Simulation summary

crystal, case, functional, remark, result
clean anatase TiO2(101) surface, "ordered monolayer of the amine C12H27N (R-NH2 → RNH2*, R = dodecyl)", BEEF-vdW on rev-vdW-DF2 geometries, this kind of calculation missed its lab check, "optimal packing density among 2.58, 3.45 and 5.17 (lowest energy per molecule) 2.58 molecules/nm²"
low-density amorphous InGaZnO4 (4.75 g/cm³), "O atom (bonded to 1 In, 1 Ga and 1 Zn; 2.72 Å from the defect) at an O vacancy holding one H (charge +1; as H on metal; the missing O was bonded to 2 In and 1 Ga; nearest metals Ga at 1.8 Å, In at 2.3 Å, In at 2.4 Å, Ga at 3.3 Å and Zn at 3.4 Å)", HSE06 on r2SCAN geometries, such values missed their lab check; a learned potential made the glass, C_Q(¹⁷O) 5.35 MHz
amorphous Ga-Zn mixed oxide with a molar Ga-to-Zn ratio of 1:1, "O vacancy holding one H (charge 0; as H on metal; the missing O was bonded to 2 Ga and 1 Zn; nearest metals Ga at 1.8 Å, Zn at 2.0 Å, Ga at 2.9 Å, Zn at 3.0 Å and Zn at 3.1 Å)", LAK on r2SCAN geometries, not checked against measurements; a learned potential made the glass; this form is never the stable one in HSE06, "standard deviation of the full EPR spectrum due to In, Ga and H hyperfine splittings 95.4 mT; overall ESR hyperfine broadening from In, Ga and H nuclei (standard deviation σ, single dominant nucleus excluded) 5.4 mT; effective fraction of the ~160-atom cell over which the spin is delocalised (participation ratio) 0.040"
SiF2I adsorbate on a Ni/Si-terminated NiSi(010) slab (bulk axes b < a < c), -, RPBE//rev-vdW-DF2, the same calculation in rev-vdW-DF2 missed its lab check, "formation energy (gas-phase reference states: HF, SiH4, HI, H2) -3.20 eV"